Calculated properties

[r2SCAN+rVV10] anatase TiO2 with 1 Bi for Ti and 1 Ta for Ti in 16 formula units, lowest arrangement found, stress-free, space group P1, the ideal anatase cell's axes a ≤ b (remark: not checked against measurements; includes local shifts around the defects): average a-axis polar displacement of titanium atoms = 0.007 angstrom, b component of the average Ti polar displacement = 0.008 angstrom, mean polar displacement Δ_Ti along c = 0.028 angstrom
[LDA] a (110) superlattice of perovskite SrTiO3 and SrHfO3, 3 and 1 cation planes in turn, stress-free, space group P21, pseudocubic axes a ≤ b (remark: not checked against measurements; omits the quantum motion that keeps real SrTiO3 non-polar): average a-axis polar displacement of titanium atoms = 0.000 angstrom, b component of the average Ti polar displacement = 0.000 angstrom, mean polar displacement Δ_Ti along c = 0.100 angstrom
[PBEsol] (Zn, W) co-doped anatase TiO2 (1 Zn_Ti + 1 W_Ti in 16 f.u.), lowest-energy configuration found, zero stress, space group Pmm2, ideal anatase axes a ≤ b (remark: not checked against measurements; includes local shifts around the defects): average a-axis polar displacement of titanium atoms = 0.000 angstrom, b component of the average Ti polar displacement = 0.000 angstrom, mean polar displacement Δ_Ti along c = 0.007 angstrom, ionic polarisation (point-charge model, formal valences) = 1.8 μC/cm2
[LDA] coherent, periodic (001) multilayer of perovskite-phase SrTiO3 and SrZrO3, 1/3 period, free-standing, monoclinic Pc, apc ≤ bpc (remark: not checked against measurements; omits the quantum motion that keeps real SrTiO3 non-polar): average a-axis polar displacement of titanium atoms = 0.148 angstrom, b component of the average Ti polar displacement = 0.148 angstrom, mean polar displacement Δ_Ti along c = 0.005 angstrom